First-principles data

aqueous oxidation of the Ge-Ge bond of Ge(OGeH3)(GeH3)2-GeH3 (a cluster model of germanium under its native oxide) by HO2⁻, with 3 extra water molecules treated explicitly, 1 mol L⁻¹ etchant, oxidation via a multistep mechanism by ωB97M-V/SMD//B3LYP-D4 (remark: this method missed its lab check; ωB97M-V's barriers for Ge and SiGe are far above those from measured etch rates) -> ΔE‡_elec(gas) contribution to ΔG‡ (25 °C) -66.9 kJ/mol, continuum solvation term of the activation Gibbs energy ΔG‡ at 25 °C 85.6 kJ/mol, ZPE contribution to ΔG‡ at 25 °C 4.5 kJ/mol, thermal enthalpy term in the activation free energy at 25 °C 0.5 kJ/mol, activation entropy term −TΔS‡ at 25 °C 56.4 kJ/mol
the aqueous cleavage of the Si-O bond of SiF3-OHf(OH)3 (a cluster model of a silicate of Hf) by HF with H3O⁺, 3 further explicit waters, etchant at 1 mol/L, its parts already together, associative path by ωB97M-V/SMD//B3LYP-D4 (remark: this method missed its lab check; the metal has fewer neighbors than in many solids, so may react far more easily than its film; the metal may hold too few waters; forms with a further bridge, which can be much lower, were left out) -> ΔE‡_elec(gas) contribution to ΔG‡ (25 °C) -15.3 kJ/mol, continuum solvation term of the activation Gibbs energy ΔG‡ at 25 °C 56.8 kJ/mol, ZPE contribution to ΔG‡ at 25 °C -9.9 kJ/mol, thermal enthalpy term in the activation free energy at 25 °C -2.9 kJ/mol, activation entropy term −TΔS‡ at 25 °C 8.4 kJ/mol
aqueous cleavage of the Sn-O bond of Sn(CH3)2(OH)-OSn(OH)2CH3 (a cluster model of a tin-oxo resist) by acid hydrolysis with H3O⁺, 3 additional explicit water molecules, 1 M etchant, hydrolysis by ωB97M-V/SMD//B3LYP-D4 (remark: this method missed its lab check; rough, as its top isn't a saddle; the metal has fewer neighbors than in many solids, so may react far more easily than its film; the metal may hold too few waters; ωB97M-V's barriers on metals are below measured ones; forms with a further bridge, which can be much lower, were left out) -> ΔE‡_elec(gas) contribution to ΔG‡ (25 °C) 69.8 kJ/mol, continuum solvation term of the activation Gibbs energy ΔG‡ at 25 °C -31.3 kJ/mol, ZPE contribution to ΔG‡ at 25 °C -4.9 kJ/mol, thermal enthalpy term in the activation free energy at 25 °C 0.7 kJ/mol, activation entropy term −TΔS‡ at 25 °C -2.7 kJ/mol
the aqueous cleavage of the Si-O bond of Si(OH)3-OSn(OH)3 (a cluster model of a silicate of Sn) by water (helped by H3PO4), 3 further explicit waters, etchant at 1 mol/L, associative path by ωB97M-V/SMD//B3LYP-D4 (remark: this method missed its lab check; the metal has fewer neighbors than in many solids, so may react far more easily than its film; the metal may hold too few waters; forms with a further bridge, which can be much lower, were left out) -> ΔE‡_elec(gas) contribution to ΔG‡ (25 °C) 114.7 kJ/mol, continuum solvation term of the activation Gibbs energy ΔG‡ at 25 °C -61.7 kJ/mol, ZPE contribution to ΔG‡ at 25 °C 10.8 kJ/mol, activation entropy term −TΔS‡ at 25 °C 8.5 kJ/mol
attack of aqueous F⁻, accompanied by NH4⁺, that breaks the Si–Si bond of the Si cluster model SiF3-SiH3, 3 additional explicit water molecules, 1 M preassociated etchant, associative pathway by ωB97M-V/SMD//B3LYP-D4 (remark: this method missed its lab check) -> ΔE‡_elec(gas) contribution to ΔG‡ (25 °C) 158.6 kJ/mol, continuum solvation term of the activation Gibbs energy ΔG‡ at 25 °C -80.2 kJ/mol, ZPE contribution to ΔG‡ at 25 °C -3.8 kJ/mol, thermal enthalpy term in the activation free energy at 25 °C -4.8 kJ/mol, activation entropy term −TΔS‡ at 25 °C 12.0 kJ/mol
cleavage of the In–As bond by aqueous OH⁻ in the In(OH)2(H2O)-AsH2 cluster model of InAs, 6 additional explicit water molecules, 1 M etchant, hydrolysis by ωB97M-V/SMD//B3LYP-D4 (remark: this method missed its lab check; the metal has fewer neighbors than in many solids, so may react far more easily than its film; the metal may hold too few waters; ωB97M-V's barriers on metals are below measured ones) -> ΔE‡_elec(gas) contribution to ΔG‡ (25 °C) 87.8 kJ/mol, continuum solvation term of the activation Gibbs energy ΔG‡ at 25 °C 33.8 kJ/mol, ZPE contribution to ΔG‡ at 25 °C -18.5 kJ/mol, thermal enthalpy term in the activation free energy at 25 °C -0.3 kJ/mol, activation entropy term −TΔS‡ at 25 °C 0.4 kJ/mol
the aqueous cleavage of the Si-H bond of Si(GeH3)3-H (a cluster model of SiGe) by OH⁻ with N(CH3)4⁺, 3 further explicit waters, etchant at 1 mol/L, its parts already together, associative path by ωB97M-V/SMD//B3LYP-D4 (remark: this method missed its lab check) -> ΔE‡_elec(gas) contribution to ΔG‡ (25 °C) 33.1 kJ/mol, continuum solvation term of the activation Gibbs energy ΔG‡ at 25 °C -1.9 kJ/mol, ZPE contribution to ΔG‡ at 25 °C -6.0 kJ/mol, thermal enthalpy term in the activation free energy at 25 °C 2.0 kJ/mol, activation entropy term −TΔS‡ at 25 °C 54.1 kJ/mol
the aqueous oxidation of the Si-As bond of SiH2(OH)-AsH2 (a cluster model of arsenic-doped silicon) by H2O2 with F⁻, 3 further explicit waters, etchant at 1 mol/L, its parts already together, multistep oxidation by ωB97M-V/SMD//B3LYP-D4 (remark: this method missed its lab check) -> ΔE‡_elec(gas) contribution to ΔG‡ (25 °C) -11.3 kJ/mol, continuum solvation term of the activation Gibbs energy ΔG‡ at 25 °C 44.5 kJ/mol, ZPE contribution to ΔG‡ at 25 °C -5.2 kJ/mol, thermal enthalpy term in the activation free energy at 25 °C 4.8 kJ/mol, activation entropy term −TΔS‡ at 25 °C 38.6 kJ/mol